Computed values

[LAK] Ge₂SnS₃ (space group Pmmn, #59) (remark: doubtful: it includes the strain energy of another functional's geometry): formation energy per atom = -0.23 eV/atom
[MACE-MPA-0 (machine-learned potential)] TiPt₂CoGe₂ (space group P-6m2, #187): formation energy per atom = -0.32 eV/atom
[PET-MAD-S 1.6 (machine-learned potential)] MgIr2Si2 (space group Pmmn): formation energy per atom = -0.60 eV/atom
[DFT-r2SCAN] Ca3Cr2O7 (space group I4/mmm) (remark: not the ground state): formation energy per atom = -2.75 eV/atom
[SevenNet-0 (machine-learned potential)] CePdSi (space group P6₃/mmc, #194): formation energy per atom = -0.91 eV/atom
[DFT (LDA)] GaAlBSb₃ (space group Cm, #8) (remark: doubtful: it includes the strain energy of another functional's geometry): formation energy per atom = 0.13 eV/atom
[PET-OMat-S (machine-learned potential)] Ru2Cu3 (space group R-3m): formation energy per atom = 0.13 eV/atom
[DFT-HSE06] ZrRuOsAl (space group F-43m, #216): formation energy per atom = -0.74 eV/atom
[DFT-PBEsol] AgInTeS (space group I2₁2₁2₁, #24): formation energy per atom = -0.30 eV/atom
[PET-MAD-S 1.6 (machine-learned potential)] In3AlSb4 (space group C2/m), C2/m order with 46% unlike pairs: formation energy per atom = -0.02 eV/atom
[vdW-DF-C09] CaTaO₂ (space group C2/m, #12): formation energy per atom = -2.39 eV/atom
[DFT-r2SCAN] Cu5Co7 (space group P3m1): formation energy per atom = 0.07 eV/atom